DFT results

Crystal & System & Functional & Remark & In 3d core-level binding energy shift relative to the In average in the defect-free film [eV] \\
\hline
low-density a-InGaZnO₄ model with ρ = 4.75 g·cm⁻³ & In atom (with a share of the trapped electrons; neighbours O at 2.07, 2.15, 2.19 and 2.30 Å; nearest metal In at 2.96 Å; 1.95 Å from the defect) at an O vacancy (charge 0; the missing O was bonded to 3 In; nearest metals In at 1.9 Å, In at 2.0 Å, In at 3.0 Å, Zn at 3.3 Å and In at 3.6 Å) & r2SCAN ΔSCF & not checked against measurements; a learned potential made the glass & -0.66 \\